Computed values

Sr₆TiMnSn₂O₁₄ (space group Amm2) was studied in HSE (remark: doubtful: it includes the strain energy of another functional's geometry), where its energy of mixing from Sr3MnSnO7 and Sr3TiSnO7 in the I4mm structure equals -6.943 meV/atom.